[r2SCAN+rVV10] amorphous SiO2 surface with OH at an areal density of 4.1 nm⁻², C atom (in C7H18NSi, which has no bond to the surface; bonded to 3 H and Si; one of 3 alike) of reacted trimethyl(pyrrolidino)silane (turned into C7H18NSi (with H from the slab, with no bond to the surface)), adsorbate coverage of 0.69 per nm² (remark: one small patch, and a learned potential made the glass; the surface is metastable, as it has a lower form; other products may be lower): C–H bond length = 1.09 angstrom, C–Si bond length = 1.85 angstrom, height z (z = 0 at the top heavy atom of the adsorbate-free surface) = 3.1 angstrom